First-principles data

Sc2TaN3 in P6_3/mmc was studied in derived from VASP (r2SCAN) and from the RPA on formation and cohesion (on r2SCAN's orbitals), where its ΔEf(RPA) − ΔEf(DFT) equals 0.10 eV atom⁻¹.

Cu2SiO3(O2) in P2/c was studied in r2SCAN, where its enthalpy of formation equals -1.35 eV atom⁻¹.

Within r2SCAN, ScGe3N5 in P2_1/m is found to have a density of 4.97 g/cm3, an energy relative to the most stable decomposition products of 52 meV/atom and a cohesive energy of 4.96 eV atom⁻¹.

WFeBi2 in P3 was studied in r2SCAN+rVV10, where its density equals 11.04 g/cm3, its energy relative to the most stable decomposition products equals 85 meV/atom, its cohesive energy equals 4.52 eV atom⁻¹ and its total DOS at the Fermi energy equals 0.36 per eV per atom.